DFT results

Crystal & Symmetry & Theory & Remark & Result \\
\hline
MgFe$_{4}$P$_{12}$ & Im-3, cubic & r2SCAN meta-GGA & - & colour CIELAB (L*) 72; colour CIELAB (a*) 0.00; colour CIELAB (b*) -4; colour CIELAB (C*) 4 \\
MnPd4Pt4 & I4/mmm & r2SCAN meta-GGA & - & field gradient Vzz (Mn) -0.79 ×10²¹ V/m²; field gradient's asymmetry (Mn) 0.00; quadrupole coupling size (Mn) 6.33 MHz; highest NQR line (Mn) 1.90 MHz; field gradient Vzz (Pd) 1.59 ×10²¹ V/m²; field gradient's asymmetry (Pd) 0.68 \\
VNi9Zn2 & P4/mmm & r2SCAN meta-GGA & - & reflectance (450 nm) 67 %; reflectance (550 nm) 70 %; reflectance (633 nm) 71 %; reflectance (650 nm) 72 % \\
Np$_{2}$BrF$_{6}$ & C2/m, monoclinic & r2SCAN+U & - & other spins edge below the valence band top 1.38 eV; other spins edge above the conduction band bottom 2.62 eV \\
FeAl$_{5}$ & Pmma, orthorhombic & r2SCAN meta-GGA & - & mean interband ε2 from 800 to 2500 nm 46 \\
Y$_{3}$Rh$_{2}$Ge$_{7}$ & Cmmm, orthorhombic & r2SCAN meta-GGA & - & formation energy -0.7 eV per atom \\
Ti2In2C & R-3m & r2SCAN meta-GGA & - & electrons per atom (filled shells, Ti 3d) 2.8; band centre from the Fermi level (filled shells, Ti 3d) -2.25 eV; electrons per atom (filled shells, In 5s) 1.2; band centre from the Fermi level (filled shells, In 5s) -5.31 eV; electrons per atom (filled shells, In 5p) 2.1; band centre from the Fermi level (filled shells, In 5p) -2.99 eV \\
Mn$_{2}$Si & P6$_{3}$/mmc, hexagonal & r2SCAN meta-GGA & - & formation energy -0.3 eV per atom \\
LaAc(BO$_{3}$)$_{2}$ & C2/c, monoclinic & r2SCAN meta-GGA & - & volume 14 Å³ per atom \\
HfZrPt & P4/mmm, tetragonal & r2SCAN meta-GGA & - & electrons per atom (filled shells, Hf 5d) 3.0; band centre from the Fermi level (filled shells, Hf 5d) -2.15 eV; electrons per atom (filled shells, Zr 4d) 3.1; band centre from the Fermi level (filled shells, Zr 4d) -2.00 eV; electrons per atom (filled shells, Pt 5d) 8.9; band centre from the Fermi level (filled shells, Pt 5d) -4.08 eV \\
RaGdCl$_{5}$ & C2/c, monoclinic & r2SCAN+rVV10 & - & mean Bader basin volume (Ra) 29.4 Å³; mean Bader basin volume (Gd) 15.9 Å³; mean Bader basin volume (Cl) 28.0 Å³ \\
BaNi$_{3}$Au$_{2}$ & P6/mmm, hexagonal & r2SCAN meta-GGA & metallic, and in good metals electrons carry most of the heat & bulk over shear modulus 2.25; longitudinal sound speed 3.84 km/s; transverse sound speed 2.03 km/s; mean sound speed 2.27 km/s; Debye temperature 258 K; minimum lattice thermal conductivity 0.64 W/(m K) \\
orthorhombic RbK2Sn2Cl7 & Imm2, orthorhombic & r2SCAN+rVV10 & - & electrons per atom (filled shells, Rb 4p) 6.0; band centre from the valence band top (filled shells, Rb 4p) -10.57 eV; electrons per atom (filled shells, K 3p) 6.0; band centre from the valence band top (filled shells, K 3p) -12.88 eV; electrons per atom (filled shells, Sn 5s) 1.9; band centre from the valence band top (filled shells, Sn 5s) -5.04 eV \\
Ca$_{8}$Pt$_{2}$Sb & C2/m, monoclinic & r2SCAN meta-GGA & - & elastic constant (C44) 15.7 GPa; elastic constant (C55) 19.6 GPa; elastic constant (C66) 2.4 GPa; elastic constant (C15) -5.4 GPa; elastic constant (C25) 2.2 GPa; elastic constant (C35) 0.7 GPa \\
LaIn(PO4)2 & P-3 & r2SCAN shifted to the HSE06 gap & - & refractive index at 589 nm (across c) 1.72; refractive index at 589 nm (along c) 1.75 \\
CaRhZnGe$_{2}$ & I-4m2, tetragonal & r2SCAN meta-GGA & - & elastic constant (C11) 140 GPa; elastic constant (C12) 50.8 GPa; elastic constant (C13) 75.5 GPa; elastic constant (C33) 149 GPa; elastic constant (C44) 45.3 GPa; elastic constant (C66) 26.2 GPa \\